First-principles data

Task: estimate the rev-vdW-DF2 result for Al(C2H5)3F* → Al(C2H5)3* + F* on the Al-terminated D0₂₃ ZrAl3(110) surface (remark: this method puts whole depositions too far uphill).
Answer: reaction energy (each species adsorbed separately) -0.05 eV

Task: estimate the r²SCAN result for an O atom (bonded to 1 Ga and 2 Zn; 2.95 Å from the defect) at an O vacancy holding two H (charge +2; as one H on metal and a hydroxyl; the missing O was bonded to 1 Ga and 3 Zn; nearest metals Ga at 1.7 Å, Zn at 2.1 Å, Zn at 2.3 Å, Zn at 2.9 Å and Ga at 3.4 Å) in amorphous Ga-Zn-O with Ga:Zn = 1:2 (remark: not checked against measurements; a learned potential made the glass; without the cell's charged background, about 0.2 eV higher per unit of positive charge; with the core hole its sign may differ).
Answer: initial-state O 1s binding-energy shift (relative to its element's mean in the defect-free film) -0.03 eV and initial-state O 1s binding-energy shift (relative to the same atom without the defect) 0.30 eV

Q: What does HSE06 on r²SCAN geometries give for an H atom (neighbours In at 1.80 Å (which has 4 O); nearest O at 2.85 and 2.88 Å) at interstitial H (charge -1; as H on metal; nearest metals In at 1.8 Å, In at 3.1 Å, In at 3.4 Å, In at 3.5 Å and In at 3.5 Å) in In-Ga-Zn oxide (amorphous, 4:1:1 metal atomic ratio) (remark: such values missed their lab check, which had only other elements; a learned potential made the glass; usually not the lowest form at this charge)?
A: The quadrupole coupling C_Q of ²H is 0.050 MHz and the field-gradient asymmetry η is 0.02.

Q: What does HSE06 on r²SCAN+rVV10 geometries give for tetragonal (P42/nmc) ZrO2 with Nd on 6.25% of the cation sites and compensating vacancies on 1.56% of the O sites (clamped to the polar phase's (111) plane at 0% biaxial strain, in its own lowest orientation, one quasi-random Zr30Nd2O63 cell) (remark: the same calculation in r2SCAN+rVV10 missed its lab check; the tetragonal cell is distorted, and is tetragonal only on average)?
A: The energy relative to the polar Pca21 film is 2.6 meV per formula unit.

Task: estimate the r²SCAN on r²SCAN+rVV10 geometries result for the reaction Si-O + HBr → Si-Br + H-O of one molecule with one Si-O bond in BPSG (Si28B6P4O75 model, Si:B:P = 14:3:2) (average of 3 typical bonds) (remark: the same calculation in r2SCAN+rVV10 missed its lab check on reaction energies; the glass is a bond-switching model; at some sites the attacked bond doesn't fully break).
Answer: reaction energy (from the free gas and the empty glass, negative if favourable) 1.46 eV

Q: What does HSE give for a H–Y defect pair (H_i–Y_Hf) in HfO2 [#29] (charge -1, spin 1/2, about C1 symmetry, nucleus: Hf with 7 O at 2.01 to 2.27 Å and 1 H at 2.18 Å, 2.18 Å from the atom with the most spin) (remark: this charge is never the stable one; the electron may be partly the host's own)?
A: The net spin on the atom (in its Voronoi cell) is 0.062 electrons, the net s spin on the atom (in its PAW sphere) is 0.001 electrons, the net p spin on the atom (in its PAW sphere) is 0.004 electrons and the net d spin on the atom (in its PAW sphere) is 0.065 electrons.

Q: What does r²SCAN on HSE06 geometries give for a Ru-on-In substitution (Ru_In) in cubic In2O3 (charge +1, spin 1, on the In site with 6 O at a mean 2.18 Å, about Ci symmetry, nucleus: Ru with 6 O at 1.97 to 2.05 Å, part of the defect and with the most spin) (remark: not checked against measurements)?
A: The quadrupole coupling eQVzz/h of ¹⁰¹Ru is 141 MHz.

Task: estimate the HSE result for a Pt-on-In substitution (Pt_In) in InP (charge +1, spin 1, about Cs symmetry, nucleus: In with 4 P at 2.55 to 2.60 Å, 4.15 Å from the atom with the most spin, mean of 2 alike) (remark: the ground state is unsure; the isotropic part lacks core polarization).
Answer: isotropic ¹¹⁵In hyperfine coupling a 18.7 MHz and axial ¹¹⁵In hyperfine coupling b (A∥ = a + 2b) 4.87 MHz